Calculated properties

r2SCAN+rVV10 gives RaSr4Cl10 [R-3m] a hole mass (in the ab plane) of 2.0 m_e and a hole mass (along c) of 5.4 m_e. r2SCAN+rVV10 gives C5H7Br3N2 [P21/c, no. 14] a mean electron mass of 5.80 m_e. r2SCAN+rVV10 shifted to the HSE06 gap gives BaBr8Ca2Sn [P2/m, no. 10] a refractive index at long wavelengths of 1.90, an electronic permittivity of 3.62, a refractive index at 589 nm of 1.97, a birefringence at long wavelengths of 0.020, a birefringence at 589 nm of 0.017 and a Abbe number of 19. r2SCAN+U gives CoCuF6Li2 [P21/c, no. 14] an electrons per atom (filled shells, Cu 3d) of 9.1, a band centre from the valence band top (filled shells, Cu 3d) of -1.95 eV, an electrons per atom (filled shells, Co 3d) of 7.1, a band centre from the valence band top (filled shells, Co 3d) of -2.25 eV, an electrons per atom (filled shells, F 2p) of 5.8 and a band centre from the valence band top (filled shells, F 2p) of -4.09 eV. r2SCAN+rVV10 gives LiNO3·3H2O [Cmcm] a mean electron mass of 3.50 m_e. r2SCAN+SOC gives AuPSe3Sn [P-1, no. 2] a valence spin splitting of 0.00 meV, a valence spin splitting coefficient α of 0.00 eV Å, a conduction spin splitting of 0.00 meV and a conduction spin splitting coefficient α of 0.00 eV Å. r²SCAN predicts that Ba4SrAg5 [P4/mmm] has a states at the Fermi level of 0.89 per eV per atom. r²SCAN predicts that CaIn7Pd2 [I4/mmm, no. 139] has a unscreened plasma energy of free electrons of 5.69 eV, a least unscreened plasma energy over polarisations of 5.07 eV, a lowest plasmon of 11.58 eV, a plasmonic quality −ε1/ε2 at 633 nm of 0.69, a sunlight absorbed by an opaque piece of 26 % and a daylight through a 10 nm film of 19 %.